Simulation summary

Compound & System & Functional & Remark & 0 K thermochemical limit for the reaction [eV] \\
\hline
gas-phase dissociative ionization e⁻ + C6H5F → Ph + F⁺ + 2 e⁻ & parent molecule: fluorobenzene & PBE0-D3(BJ)//ωB97X-D3(BJ) & - & 22.80 \\
ion-pair production in the gas phase (e + SF$_3$ → SF$_2$⁺ + F⁻ + e) & - & B2GP-PLYP-D3(BJ)//ωB97X-D3(BJ) & not checked against measurements & 9.01 \\
O⁺ fragment ion production via e⁻ + Ge(O)H → GeH + O⁺ + 2e⁻ in the gas phase & - & r2SCAN-D4//ωB97X-D3(BJ) & not checked against measurements & 18.49 \\
the gas-phase ion-pair formation e⁻ + MoCl(NCMe) → MoCl⁻ + MeCN⁺ + e⁻ & NCMe: acetonitrile & PBE0-D3(BJ)//ωB97X-D3(BJ) & not checked against measurements; a ground state's spin is unsure & 12.13 \\
H-loss channel forming CFI⁻ in DEA to gaseous CHFI & - & B2GP-PLYP-D3(BJ)//ωB97X-D3(BJ) & not checked against measurements & 1.76 \\
the gas-phase ion-pair formation e⁻ + CF3CN → CF3⁺ + CN⁻ + e⁻ & parent molecule: trifluoroacetonitrile & CCSD(T)//ωB97X-D3(BJ) & not checked against measurements & 9.99 \\
fragmentation of an isolated ZrCl(OH) molecule into ZrCl⁻ and OH upon electron attachment & - & B2GP-PLYP-D3(BJ)//ωB97X-D3(BJ) & not checked against measurements; a ground state's spin is unsure; spin-contaminated & 4.71 \\
gas-phase dissociative ionization e⁻ + SnMe3(SMe) → SnMe2(SMe) + CH3⁺ + 2 e⁻ & - & PBE0-D3(BJ)//ωB97X-D3(BJ) & not checked against measurements & 12.77 \\
ion-pair production in the gas phase (e + SiH$_2$(SH) → SiH(SH)⁺ + H⁻ + e) & - & ωB97M-V//ωB97X-D3(BJ) & not checked against measurements & 10.22 \\
dissociative electron attachment to gas-phase WCl$_3$Br yielding Cl⁻ and WCl$_2$Br & - & ωB97M-V//ωB97X-D3(BJ) & not checked against measurements & 0.23 \\
the gas-phase dissociative electron attachment e⁻ + HfH3 → HfH2⁻ + H & - & B2GP-PLYP-D3(BJ)//ωB97X-D3(BJ) & not checked against measurements; spin-contaminated & 2.65 \\
the gas-phase dissociative ionization e⁻ + CHCl → CH⁺ + Cl + 2 e⁻ & - & ωB97M-V//ωB97X-D3(BJ) & a ground state's spin is unsure & 14.77 \\
F-loss channel forming GeH⁻ in DEA to gaseous GeHF & - & ωB97M-V//ωB97X-D3(BJ) & not checked against measurements & 4.22 \\
electron-induced ion-pair dissociation of gaseous SeH(NH$_2$) into NH$_2$⁺ and SeH⁻ & - & r2SCAN-D4//ωB97X-D3(BJ) & not checked against measurements & 11.16 \\
gas-phase ion-pair formation e⁻ + ZnMe2(thf) → ZnMe(thf)⁺ + CH3⁻ + e⁻ & thf: tetrahydrofuran & r2SCAN-D4//ωB97X-D3(BJ) & not checked against measurements & 8.06 \\
the gas-phase ion-pair formation e⁻ + GeCl2 → GeCl⁺ + Cl⁻ + e⁻ & - & B2GP-PLYP-D3(BJ)//ωB97X-D3(BJ) & not checked against measurements & 7.87 \\
gas-phase dissociative ionization e⁻ + Zn(NMe2) → Zn + NMe2⁺ + 2 e⁻ & - & B2GP-PLYP-D3(BJ)//ωB97X-D3(BJ) & not checked against measurements; a ground state's spin is unsure; the ion is taken intact, though it has a lower isomer & 9.24 \\
Br⁺ fragment ion production via e⁻ + SnFBr$_2$ → SnFBr + Br⁺ + 2e⁻ in the gas phase & - & PBE0-D3(BJ)//ωB97X-D3(BJ) & not checked against measurements & 13.15 \\
ion-pair production in the gas phase (e + SiOClBr → SiClBr⁺ + O⁻ + e) & - & ωB97M-V//ωB97X-D3(BJ) & not checked against measurements & 13.32 \\
gas-phase dissociative electron attachment e⁻ + ZnMe(OSiMe3) → Zn(OSiMe3)⁻ + CH3 & - & B2GP-PLYP-D3(BJ)//ωB97X-D3(BJ) & not checked against measurements & 1.30 \\
gas-phase ion-pair formation e⁻ + TeHMe → TeMe⁺ + H⁻ + e⁻ & - & ωB97M-V//ωB97X-D3(BJ) & not checked against measurements & 10.26 \\
gas-phase dissociative electron attachment e⁻ + tBuSH → StBu⁻ + H & parent molecule: tert-butanethiol & B2GP-PLYP-D3(BJ)//ωB97X-D3(BJ) & not checked against measurements & 1.65 \\
SiCl$_2$⁺ + CO + 2e⁻ channel in electron ionization of gas-phase SiCl$_2$(CO) & - & PBE0-D3(BJ)//ωB97X-D3(BJ) & not checked against measurements & 9.57 \\
reaction Al(OAc)$_2$(g) + e⁻ → Al(OAc)⁺(g) + OAc⁻(g) + e⁻ & - & CCSD(T)//ωB97X-D3(BJ) & not checked against measurements & 8.62 \\